DFT results

Task: estimate the PW91 result for a thin (111)-oriented layer of Ir (iridium) (approximately 11 Å thick, with Pd on the outermost Ir sites).
Answer: density of states within about 0.2 eV of the Fermi energy 0.990 states/eV per atom

Task: estimate the PBEsol result for the (010) face of orthorhombic Fe3Co intermetallic (#65) (7.9-Å-thick slab) (remark: doubtful).
Answer: density of states within about 0.2 eV of the Fermi energy 0.884 states/eV per atom and spin polarization near E_F -44.64 %

Q: What does PBE give for a 2D sheet of tetragonal FeS (ferrous sulfide) (#129) (N = 2 layers) (remark: doubtful)?
A: The density of states within about 0.2 eV of the Fermi energy is 0.525 states/eV per atom.

Q: What does optB88-vdW give for trigonal NbSiC2 (#156)?
A: The density of states within about 0.2 eV of the Fermi energy is 0.253 states/eV per atom.

Q: What does LDA give for monoclinic Sn2GeSi (#8)?
A: The density of states within about 0.2 eV of the Fermi energy is 0.399 states/eV per atom.

Task: estimate the LDA result for the (101) surface of CoNiSi4 (P4/mmm) (6.2 Å film) (remark: doubtful).
Answer: density of states within about 0.2 eV of the Fermi energy 0.221 states/eV per atom

Task: estimate the PBE+D3(BJ) result for a 2D sheet of trigonal TiS2 (titanium(IV) sulfide) (#164) (N = 5 layers).
Answer: density of states within about 0.2 eV of the Fermi energy 0.168 states/eV per atom

Task: estimate the PBE result for the (11-20) face of hexagonal Au2AgPd intermetallic (#187) (8.7-Å-thick slab).
Answer: density of states within about 0.2 eV of the Fermi energy 0.526 states/eV per atom